First-principles data

Q: What does HSE give for V_O near the interfaces of a HfO2/SiO2 bilayer on Si(110) (2.9 Å from interface 2 (first SiO2/HfO2 interface), on the a-HfO2 side, 4 Hf in the site's coordination shell) (remark: one site in one model; one charge is only metastable; the glass itself may hold the carrier; a nearby site is lower; a lower state of another sort isn't counted; this method missed its lab check; includes rebonding)?
A: The ΔQ (+1/0) is 19.7 amu^½ Å.

Task: estimate the HSE result for Se_C in 4H-carborundum (hexagonal C site, spin moment 1 μB in charge state +1 and 0 μB in charge state 0).
Answer: ΔQ (+1/0) 1.15 amu^½ Å and largest atomic displacement between the +1 and 0 charge states 0.16 Å

Q: What does HISS give for a vacancy of O in HfO2 in Pca21 (on the O site with 4 Hf neighbours at a mean 2.18 Å, net spin 1 μB at charge -1 and 0 μB at charge -2)?
A: The ΔQ (-1/-2) is 2.55 amu^½ Å and the largest atomic displacement between the -1 and -2 charge states is 0.12 Å.

Q: What does DD-r2SCAN give for a nearest-neighbor Sn_Ga–V_Ga pair in wurtzite gallium mononitride in P63mc (overall spin moment 2 μB when the defect charge is 0, 1 μB when it is -1)?
A: The ΔQ (0/-1) is 1.73 amu^½ Å and the largest atomic displacement between the 0 and -1 charge states is 0.11 Å.

Q: What does HSE give for Ir_i in α-aluminum(III) oxide (overall spin moment 0 μB when the defect charge is +1, 1 μB when it is 0) (remark: one charge is never the lowest (negative U))?
A: The ΔQ (+1/0) is 4.79 amu^½ Å and the largest atomic displacement between the +1 and 0 charge states is 0.30 Å.

Task: estimate the HISS result for Mn_Zn in B4 zinc monoxide (overall spin moment 4 μB when the defect charge is +1, 5 μB when it is 0).
Answer: ΔQ (+1/0) 1.71 amu^½ Å and largest atomic displacement between the +1 and 0 charge states 0.24 Å

Task: estimate the HISS result for C_Si in α-quartz silicon(IV) oxide (overall spin moment 1 μB when the defect charge is -1, 0 μB when it is -2) (remark: it has rearranged away from the named sites; one charge is never the lowest (negative U); the same atoms are lower as another defect).
Answer: ΔQ (-1/-2) 3.48 amu^½ Å and largest atomic displacement between the -1 and -2 charge states 0.35 Å

Q: What does HSE give for Pd on Si's site in diamond cubic Si in Fd-3m (net spin 0 μB at charge 0 and 1 μB at charge -1) (remark: the spin is unsure)?
A: The ΔQ (0/-1) is 2.90 amu^½ Å and the largest atomic displacement between the 0 and -1 charge states is 0.17 Å.

Q: What does HSE give for Sb_N in β-trisilicon tetranitride (N site with Si coordination number 3 and average bond distance 1.74 Å, supercell moment 0 μB for charge -2, 1 μB for charge -3) (remark: it has rearranged away from the named sites; one charge is never the lowest (negative U))?
A: The ΔQ (-2/-3) is 4.51 amu^½ Å and the largest atomic displacement between the -2 and -3 charge states is 0.34 Å.

Q: What does HSE give for hydrogen interstitial near the heterointerface of an amorphous SiO2 film on amorphous InGaZnO4 (distance to interface 2 = 6.0 Å, in a-InGaZnO4, CN(O) = 1 at q = +1, CN(In) = 1 and CN(Zn) = 1 at q = -1) (remark: one site in one model; one charge is only metastable; not converged with the cell's size; this method missed its lab check; includes rebonding)?
A: The ΔQ (+1/-1) is 16.4 amu^½ Å.

Task: estimate the r²SCAN result for C_i in beta-gallium sesquioxide (overall spin moment 0 μB when the defect charge is +2, 1 μB when it is +1) (remark: one charge is never the lowest (negative U)).
Answer: ΔQ (+2/+1) 2.43 amu^½ Å and largest atomic displacement between the +2 and +1 charge states 0.21 Å

Q: What does HSE give for Os_Zr in monoclinic zirconium(IV) oxide in P21/c (total spin moment of 1 μB in the -3 charge state and 0 μB in the -4 charge state, with a metastable structure in the -4 charge state) (remark: one charge is never the lowest (negative U); it has rearranged away from the named sites)?
A: The ΔQ (-3/-4) is 1.76 amu^½ Å and the largest atomic displacement between the -3 and -4 charge states is 0.11 Å.